the reaction HF* → F* + H* on Mo(110) precovered with 11.6 C per nm², 1.12 nm² cell by r²SCAN+rVV10//rev-vdW-DF2 (remark: the same calculation in rev-vdW-DF2 missed its lab check on clean surfaces' barriers; the surface itself rearranges; the layer rearranges into a lower form than its reference; the layer has a lower arrangement that the search missed; counts from the reactant's rearranged layer; the search may have missed a lower arrangement of the layer; may include a further rebuilding of the surface) -> E$_a$,rev (from separately adsorbed products) 2.38 eV